Simulation summary

Crystal & Symmetry & Method & Equilibrium volume at 300 K (r2SCAN + phonons) [Å³/atom] \\
\hline
BaBeSiO4 & Cm & r2SCAN, at 300 K with vibrations & 13.88 \\
LaRhP & I4_1md & r2SCAN, at 300 K with vibrations & 20.74 \\
Mn2Fe3Al4 & P-3m1 & r2SCAN, at 300 K with vibrations & 13.25 \\
FeCo3 & Pm-3m & r2SCAN, at 300 K with vibrations & 11.19 \\